1. Y2RuPd3Si4 (space group P-4m2): r²SCAN volume 16.7 Å³ per atom
2. SmTe₂Tl (space group R3̄m): HSE (remark: 4f levels left out) theoretical band gap 0.92 eV